Computed values

| formula | symmetry | system | functional | remark | result |
|---|---|---|---|---|---|
| Mn₂Fe₃Co₂ | - | (110) surface slab, around 11 Å in thickness, indices relative to the ordered structure's axes, outermost Co exchanged for Ni | r2SCAN | - | DOS near EF (about ±0.2 eV) 0.555 states/eV per atom; spin polarization ratio near the Fermi energy -44.50 %; highest spin magnetic moment among all atomic sites 3.854 μ_B |
| (010)-oriented orthorhombic TaIr₅ surface | Cmmm, #65 | d_slab = 11.6 Å | r²SCAN+rVV10 | - | computed bandgap 0.00 eV |
| hexagonal Ta₂NbVN₄ | P6̄m2, #187 | substitutional Mn on the vanadium site (Mn_V), substituted fraction x = 1/4 | PBEsol+SOC | - | highest spin magnetic moment among all atomic sites 2.799 μ_B; maximum absolute local orbital moment 0.024 μ_B |
| monoclinic Fr₂NaLi₃P₂ | Pm, #6 | - | HSE06 | - | computed bandgap 0.95 eV |
| tetragonal Ag₂CdGeS₄ | I4̄2m, #121 | - | r2SCAN | - | a 5.608 Å; unit-cell edge length c 11.71 Å |
| BaPdAs | - | (11-20) film, about 9 Å thick | PBEsol | - | a 4.713 Å; b 7.468 Å; average nearest-neighbor distance 2.711 Å; geometric thickness (center to center of the outermost atoms) 6.528 Å |
| cubic Sr₂CoTaO₆ | Fm3̄m, #225 | - | HSE06 | - | computed widest DOS gap near the Fermi level EF 3.971 eV |
| cubic tin ditelluride | Pa3̄, #205 | substitutional Sb on the Te site (Sb_Te), substituted fraction x = 1/16 | r2SCAN | - | energy of substitution 0.11 eV |
| rhombohedral HfTa₂Nb₂ | R3̄m, #166 | - | PET-MAD-S 1.6 (machine-learned potential) | without LO-TO splitting | highest Γ-point phonon frequency 165 cm^-1 |
| (010)-oriented monoclinic VInF₃ surface | C2/m, #12 | d_slab = 8.0 Å | HSEsol | - | highest spin magnetic moment among all atomic sites 1.994 μ_B |
| Ba4Rh2Ag | I-42d | - | AM05 | - | DOS near EF (about ±0.4 eV) 0.474 states/eV per atom |
| trigonal HfSn₃SSe₇ | P3m1, #156 | substitutional Sb on the Se site (Sb_Se) (site 4 of 7), substituted fraction x = 1/21 | optB88-vdW | doubtful: the moment doesn't fit the electron count, so bands are partly filled on this k-mesh | net spin magnetic moment per cell 0.748 μ_B; highest spin magnetic moment among all atomic sites 0.195 μ_B |
| FeNiB2 | P21/m | (010) surface, 6.0 Å film | MACE-MPA-0 (machine-learned potential) | - | γ_surf 2.52 J m⁻² |
| (001)-oriented orthorhombic cobalt monogermanide surface | Pnma, #62 | d_slab = 6.0 Å | HISS | - | DOS near EF (about ±0.2 eV) 0.272 states/eV per atom |
| orthorhombic molybdenum diphosphide | Cmc2₁, #36 | - | r2SCAN | - | DOS near EF (about ±0.2 eV) 0.158 states/eV per atom |
| Ge2SSe | Pmc21 | sheet, 3 layers | rev-vdW-DF2 | - | energy of cleavage 0.51 J m⁻² |
| Hf4TaNbSe6Te6 | P1 | - | SevenNet-0 (machine-learned potential) | doubtful: it includes the strain energy of another functional's geometry | mixing energy relative to Hf₂TaSe₃Te₃ and Hf₂NbSe₃Te₃ in the Cm structure -0.495 meV atom⁻¹ |
| monoclinic Sn₂TiTe₂Se₄ | C2/m, #12 | - | HSE06 | doubtful: it includes the strain energy of another functional's geometry | E_form -0.47 eV/atom |
| Sc4PSe2S | P2/m | neutral Se vacancy (site 2 of 2), 32-atom cell | r2SCAN | - | DOS near EF (about ±0.4 eV) 0.462 states/eV per atom |
| CsRb3Cu2P2 | Pm | Ba substituting for Cs, 1 in 4 | PET-MAD-S 1.6 (machine-learned potential) | - | energy of substitution -0.45 eV |
| orthorhombic PdAgO₃ | Cmmm, #65 | neutral Pd antisite on the Ag site (Pd_Ag) (8-fold site), calculated in a cell of 30 atoms | HSE06 | - | DOS near EF (about ±0.4 eV) 0.240 states/eV per atom |
| monoclinic Sc₆N₅ | C2/m, #12 | neutral N vacancy (V_N) (site 1 of 3), calculated in a cell of 33 atoms | r2SCAN | - | average nearest-neighbor outward relaxation at the defect site 0.072 Å; displacement d_max of the most displaced host atom 0.077 Å |
| (101̄1)-oriented rhombohedral Ta₅Nb₂Ni₆ surface | R3̄m, #166 | d_slab = 12.5 Å | mBEEF | - | computed bandgap 0.00 eV |
| In6GaSn2 | C2/m | (100) surface, 12.4 Å film | HSE06 | - | work function 4.09 eV |
| trigonal GaAl₂BP₄ | P3m1, #156 | neutral B vacancy (V_B), vs. pure elements, 32 atoms/cell | PBEsol | doubtful: the cell, or its vacuum, may be too small for this result | formation energy 0.92 eV |
| rhombohedral Y₂MnSnO₆ | R3, #146 | substitutional Bi on the Y site (Bi_Y) (site 2 of 2), substituted fraction x = 1/8 | PBEsol | - | net spin magnetic moment per cell 20 μ_B; highest spin magnetic moment among all atomic sites 3.981 μ_B |
| tetragonal LaPtAuSi₂ | P4/nmm, #129 | - | PET-OMat-S (machine-learned potential) | - | bulk modulus 124 GPa |
| tetragonal TiTa₂Nb₅ | I4/mmm, #139 | neutral Nb antisite on the Ti site (Nb_Ti), calculated in a cell of 32 atoms | HSE06 | - | DOS near EF (about ±0.4 eV) 1.233 states/eV per atom |
| (101̄0)-oriented hexagonal TaMoSi surface | P6̄2m, #189 | d_slab = 6.0 Å | r2SCAN | - | average nearest-neighbor distance 2.555 Å; slab thickness between the outermost nuclei 4.342 Å; smallest interatomic separation 2.409 Å |
| Ta₅Mo₄Co | - | (110) surface slab, roughly 9 Å in thickness, outermost Co sites occupied by Pt | HSE06 | - | DOS near EF (about ±0.2 eV) 0.529 states/eV per atom |
| Cd3SSe2 | P31m | - | r2SCAN | - | a 7.418 Å; unit-cell edge length c 6.982 Å |
| cobalt | - | (0001) surface slab, roughly 15 Å in thickness, outermost Co sites occupied by Cu | HSE06 | - | DOS near EF (about ±0.2 eV) 0.212 states/eV per atom; highest spin magnetic moment among all atomic sites 2.132 μ_B |